Simulation summary

formula & case & method & remark & log10 P (P in mol m⁻¹ s⁻¹ Pa⁻¹, dilute gas, 200 °C, median of 5 cells) & log10 P (P in mol m⁻¹ s⁻¹ Pa⁻¹, dilute gas, 400 °C, median of 5 cells) & log10 P (P in mol m⁻¹ s⁻¹ Pa⁻¹, dilute gas, 900 °C, median of 5 cells) \\
\hline
amorphous SiO$_{2}$ structure of typical density obtained via bond-switching moves & one H2O molecule & transition-state theory on r²SCAN on r²SCAN+rVV10 geometries & not checked against measurements; the glass is a bond-switching model; uncertain by an order of magnitude or more; a real film may be far more permeable; in some cells a lower path may be missing & -19.2 & -18.1 & -16.7 \\